Sc4CSeS2 in I4/mmm, tetragonal
functional: r2SCAN+rVV10
remark: doubtful: the cell and its end members may not have kept one structure
ΔH_mix relative to Sc4CS3 (I4/mmm) and Sc4CSe3 (I4/mmm): 2.913 meV atom⁻¹